1. Ge3Sn6C in R3m, at 1.5 GPa: GFN1-xTB (tight binding) cell volume per atom 25.3 Å³ per atom
2. BaPtPb3 in I4mm: DFT-r2SCAN cell volume per atom 30.0 Å³ per atom
3. IrAgCu3 in Cm, +3.6% biaxial strain in the (001) plane: SOGGA11 cell volume per atom 14.7 Å³ per atom
4. Ba2Ca4SeS5 in C2/m: DFT-r2SCAN cell volume per atom 27.2 Å³ per atom